DFT results

| compound | space group | system | theory | DOS within ~0.4 eV of E_F [states/eV per atom] |
|---|---|---|---|---|
| NbW₃Se₈ | Pmm2, no. 25 | neutral vacancy on the Se sublattice (VSe) (site 1 of 4), 24-atom cell | GFN1-xTB (tight binding) | 0.347 |
| ordered NiSe₀.₅S₀.₅ | P3m1, no. 156 | P atom occupying a S lattice site (PS), 1 in 9 | r²SCAN | 0.641 |